Within PBEsol, ReO3-type WO₃ (under biaxial strain of +1.2% in the (111) plane) is found to have a ΔE vs. the undeformed cell of 3.487 meV atom⁻¹ and a mean in-plane stress σ_∥ (positive = tensile) of 3.562 GPa.